| crystal | space group | system | method | remark | stored energy of the relaxed damage [eV] |
|---|---|---|---|---|---|
| HfO2 | - | recoiling O atom, monoclinic baddeleyite structure, axes a < b < c, β = 99°, bonded to 3 Hf, 192-atom cell at 0 K, kicked along [-0.48 0.21 1], 46° from pointing at a bonded neighbour, on a line that passes 1.1 Å from the O atom 2.5 Å ahead, one trajectory after a recoil of 88.7 eV | RPBE on r2SCAN geometries | not checked against measurements | 4.94 |
| InGaZnO₄ | - | knocked-on oxygen atom, layered, Ga/Zn-ordered structure, axes b < a < c, bonded to 2 Ga and 2 Zn, 182-atom cell at 0 K, kicked about 3° off [-100], 58° from pointing at a bonded neighbour, on a line that passes 0.5 Å from the Ga atom 3.9 Å ahead, one trajectory after a recoil of 24.8 eV | HSE06 on r2SCAN geometries | not checked against measurements | 5.14 |
| BN | F4̄3m | knocked-on boron atom, bonded to 4 N, 184-atom cell at 0 K, kicked along [1 1 0.17], 28° from pointing at a bonded neighbour, on a line that passes 0.3 Å from the B atom 2.5 Å ahead, one trajectory after a recoil of 51.4 eV | RPBE on r2SCAN geometries | not checked against measurements | 14.09 |
| GaSb | F4̄3m | knocked-on antimony atom, bonded to 4 Ga, 144-atom cell at 0 K, kicked about 3° off [-1-1-1], 3° from pointing at a bonded neighbour, on a line that passes 0.1 Å from the Ga atom 2.6 Å ahead, one trajectory after a recoil of 8.29 eV | PBEsol on r2SCAN geometries | not checked against measurements | 3.18 |